* SrSi2 [P-3m1]: DFT (PBEsol) bulk modulus K 59 GPa; vs observed: SrSi2 (SrSi2 type, P4332): bulk modulus 50.3 GPa
* Co4PdPt3 [I4/mmm]: r²SCAN+rVV10 near-Fermi-level density of states (DOS, window half-width ≈ 0.2 eV) 0.768 states/eV per atom, spin polarization P close to the Fermi level -64.27 %, largest local spin magnetic moment μ_spin 2.173 Bohr magnetons
* Ni5Al3 [Im-3m]: DFT (PBEsol) atomic volume 11.3 Å3/atom
* K3LuBi2O8 [P-3m1]: r²SCAN+D3(BJ)-ATM formation energy per atom -1.71 eV/atom
* Ba3MgO4 [Pmmm]: mBEEF atomic volume 18.6 Å3/atom
* IrAlO4 [Cmmm]: DFT (PBEsol) polycrystalline P-wave velocity 7.079 km s⁻¹, S-wave velocity of the polycrystalline material 3.868 km s⁻¹, Debye temperature from elastic constants 599.6 K
* Ag2CaSnS4 [I-42m]: SevenNet-0+D3(BJ) (machine-learned potential) (remark: doubtful: it relaxed to a cell whose proportions differ from the given one's by over 8%) bulk modulus K 41 GPa
* Pt2AgSn [Fm-3m]: DFT (PBEsol) (remark: doubtful: the cell is unstable against strain in DFT) c11 162.4 GPa, c12 193.2 GPa, c44 67.03 GPa
* KAs [Cmcm]: DFT-LDA (remark: doubtful) avg. Fermi velocity v_F 5.031 10⁵ m/s
* AsOCl [P4/nmm]: BLYP+D3 formation energy per atom -0.78 eV/atom
* MgCd3S2Te2 [Pm], same cell size and shape as MgZn3S2Te2: PET-OMAD-S (machine-learned potential) (remark: without LO-TO splitting) highest-frequency Γ mode without LO–TO splitting 419 1/cm
* TaNbWRu3 [Pm]: DFT (r2SCAN) electron-phonon coupling strength λ 0.253, electronic mean free path at T = 300 K 13.63 nm
* ZrSn2S2Se4 [P3m1], under uniaxial strain of -1.2% in the [0001] direction: DFT (r2SCAN) calculated band gap 0.86 eV
* Hf2AlN MAX phase [P63/mmc]: PET-OMat-S (machine-learned potential) (remark: without LO-TO splitting) highest-frequency Γ mode without LO–TO splitting 526 1/cm
* Lu4O [Pm-3m]: DFT (PBEsol) formation energy per atom -1.10 eV/atom
* In4NP2As [P-4m2]: AM05 calculated band gap 0.00 eV